{"compound": "a-SiO₂ with an OH site density of 4.1 sites/nm²", "system": "reaction [C4H9O3P]H* + Hf(MeCp)2Me(OMe) → [C4H9O3P]Hf(MeCp)2(OMe)* + CH4 (Hf(MeCp)2Me(OMe) = methoxo(methyl)bis(methylcyclopentadienyl)hafnium) at a full inhibitor layer of butylphosphonic acid (bound by BuPO3H2 + OH* → PC4H10O3* + H2O; 3.4 per nm²), surface cell area 1.45 nm², p = 10 Pa", "method": "transition-state theory on rev-vdW-DF2//r²SCAN+rVV10", "remark": "not checked against measurements; a spectator ligand has slipped on or left its metal; from a constrained structure, not a true saddle; one patch of a glass that a learned potential made; the separated products may be too high; the slab has a lower form; the top may be a constrained point on the way into the layer; with estimated vibrations", "log10 of the net rate per site in s⁻¹ at 150 °C, for this reaction in the absence of competing ones": -12.3, "log10 of the net rate per site in s⁻¹ at 250 °C, for this reaction in the absence of competing ones": -10.5, "log10 of the net rate per site in s⁻¹ at 350 °C, for this reaction in the absence of competing ones": -9.3}
{"compound": "silicon (100)-(2×1) surface in which every dimer carries one NH₂ group and one hydrogen atom (NH₂ always on the same side of the row)", "system": "reaction Si-H* + Hf(MeCp)2Me(OMe) → Si-Hf(MeCp)2(OMe)* + CH4 (Hf(MeCp)2Me(OMe) = methoxo(methyl)bis(methylcyclopentadienyl)hafnium), in-plane cell area 1.18 nm²", "method": "optB88-vdW//r²SCAN+rVV10", "remark": "not checked against measurements", "ΔE_rxn (separated reactants → separated products) [eV]": -0.83, "ΔE_r for non-interacting reactants going to non-interacting products, with the surface annealed [eV]": -1.03}
{"compound": "clean Cu(111) surface", "system": "H2O adsorbed on a full inhibitor layer of 1-hexyne (bound by BuCCH → C6H9* + ½ H2; 6.1 per nm²), surface cell area 1.48 nm², p = 10 Pa", "method": "transition-state theory on r²SCAN+rVV10", "remark": "this method missed its lab check on layers' densities and losses; includes a rearrangement of the surface", "base-10 logarithm of the equilibrium fractional coverage of the intact adsorbate at 250 °C, without reactions": -10.2}
{"compound": "a-HfO₂ with an OH site density of 6.7 sites/nm²", "system": "reaction O-[C3H9Si]* + Y(MeCp)3 → O-Y(MeCp)2* + [C3H9Si]MeCp (Y(MeCp)3 = tris(methylcyclopentadienyl)yttrium) at a full inhibitor layer of (dimethylamino)trimethylsilane (bound by SiMe3(NMe2) + H* → SiC3H9* + C2H7N; 2.5 per nm²), less one molecule per cell,, in-plane cell area 1.19 nm²", "method": "r²SCAN+rVV10", "remark": "not checked against measurements; a higher saddle may lie on the way; a spectator ligand has slipped on or left its metal; one patch of a glass that a learned potential made", "E_TS − E(separated reactants) [eV]": 2.51, "transition-state energy relative to the adsorbed state [eV]": 3.60}
{"compound": "bare W(110)", "system": "MoCl5 adsorbed on a full inhibitor layer of octylphosphonic acid (bound by OctPO3H2 → PC8H18O3* + ½ H2; 5.4 per nm²), 1.48 nm² cell, gas at 10 Pa", "method": "transition-state theory on optB88-vdW//r²SCAN+rVV10", "remark": "not checked against measurements; each molecule is taken to wait as the bound ion; the adsorbed precursor is ionized, so this holds only at about one per cell; with estimated vibrations", "base-10 logarithm of the equilibrium fractional coverage of the intact adsorbate at 400 °C, without reactions": -0.9}
{"compound": "clean Ru(0001) surface", "system": "reaction Ru(EtCp)2 → C14H17Ru* + H* (by C-H scission; Ru(EtCp)2 = bis(ethylcyclopentadienyl)ruthenium) at a full inhibitor layer of (diethylamino)trimethylsilane (bound by SiMe3(NEt2) → SiC7H18N* + ½ H2; 1.9 per nm²), surface cell area 1.57 nm², p = 10 Pa", "method": "transition-state theory on r²SCAN+rVV10", "remark": "not checked against measurements; assumes that the H is carried off; the inhibitors move aside, over an unknown barrier; with estimated vibrations", "log10 of the net rate per site in s⁻¹ at 150 °C, for this reaction in the absence of competing ones": -3.5, "log10 of the net rate per site in s⁻¹ at 250 °C, for this reaction in the absence of competing ones": -3.1, "log10 of the net rate per site in s⁻¹ at 350 °C, for this reaction in the absence of competing ones": -2.8}
{"compound": "TiN(111), with a full layer of O in the places of the next N, and H on one O in three, carrying the product of Ru(chd)(CO)3 → Ru(chd)(CO)2* + CO", "system": "reaction Ru(chd)(CO)2* + H2 → RuH(chd)(CO)2* + H* (with that H on an atom that held the fragment), in-plane cell area 0.93 nm²", "method": "RPBE//r²SCAN+rVV10", "remark": "not checked against measurements; other bonds change too", "reaction energy to the adsorbed products, relative to the separated reactants [eV]": 0.19}
{"compound": "native oxide of Co metal (wurtzite CoO(0001) model, 5.7 bridging OH groups per nm²)", "system": "reaction MoCl5 → MoCl4* + Cl* at a full inhibitor layer of butylphosphonic acid (bound by BuPO3H2 → PC4H10O3* + H*; 2.8 per nm²), surface cell area 1.40 nm², p = 10 Pa", "method": "transition-state theory on optB88-vdW//r²SCAN+rVV10", "remark": "not checked against measurements; a product has no bond to the surface, and might desorb; from a constrained structure, not a true saddle; other bonds change too; the product can fall back, so it assumes a further step that takes 1 s; this method nearly closes the oxide's gap; with estimated vibrations", "log10 of the net rate per site in s⁻¹ at 250 °C, for this reaction in the absence of competing ones": 0.5, "log10 of the net rate per site in s⁻¹ at 400 °C, for this reaction in the absence of competing ones": 0.7, "log10 of the net rate per site in s⁻¹ at 550 °C, for this reaction in the absence of competing ones": -0.8}
{"compound": "clean Co(0001) surface", "system": "reaction Ru(EtCp)2 → C14H17Ru* + H* (by C-H scission; Ru(EtCp)2 = bis(ethylcyclopentadienyl)ruthenium) at a full inhibitor layer of butanal (bound by butanal → C4H7O* + ½ H2; 6.1 per nm²), less one molecule per cell,, in-plane cell area 1.47 nm²", "method": "r²SCAN+rVV10", "remark": "not checked against measurements; the reference layer relaxed to a lower form", "transition-state energy relative to the adsorbed state [eV]": 1.51}
{"compound": "clean Mo(110) surface", "system": "bis(cyclopentadienyl)dimethylhafnium adsorbed, in-plane cell area 1.12 nm²", "method": "optB88-vdW//r²SCAN+rVV10", "remark": "not checked against measurements; the adsorbed molecule has a nearly broken bond", "adsorption energy of the intact molecule, negative when bound [eV]": -1.63}
{"compound": "Si₀.₅Ge₀.₅(100)-(2×1):H (1 H per dimer atom)", "system": "reaction GeCl4 → GeCl3* + Cl*, surface cell area 1.22 nm², p = 10 Pa", "method": "transition-state theory on rev-vdW-DF2//r²SCAN+rVV10", "remark": "this method missed its lab check on sticking probabilities; one random arrangement of the alloy; other bonds change too; with estimated vibrations", "log10 of the net rate per site in s⁻¹ at 150 °C, for this reaction in the absence of competing ones": -12.8, "log10 of the net rate per site in s⁻¹ at 250 °C, for this reaction in the absence of competing ones": -10.3, "log10 of the net rate per site in s⁻¹ at 350 °C, for this reaction in the absence of competing ones": -8.5, "log10 of the net rate per site in s⁻¹ at 450 °C, for this reaction in the absence of competing ones": -7.9}